Computed values

Sr3CaS4 [Cmmm]
functional: PBEsol on HSE06 bands + spin-orbit coupling
electron mobility (directional average, 300 K): 52.58 cm²/Vs

HfSc$_2$N$_3$ [#71]
functional: hybrid DFT (HSE06)
lowest ω$_{opt}$(Γ) (< 0 if imaginary): 187.8 cm⁻¹

CaSiTeO$_6$ [#149]
functional: optPBE-vdW
remark: doubtful
hole effective mass (harmonic mean over directions): 3.861 m_0

InSrN [#129]
functional: DFT (PBEsol)
bulk modulus K: 66 GPa